## Al<sub>2</sub>SiTe (#122)
diffusion Monte Carlo on cohesion (with LDA's fixed nodes) results
diffusion Monte Carlo cohesive energy: 3.75 eV atom⁻¹

## Au<sub>2</sub>Ni<sub>4</sub>Si<sub>7</sub>(001) surface (#115), NM calculation
r²SCAN results
work function: 4.90 eV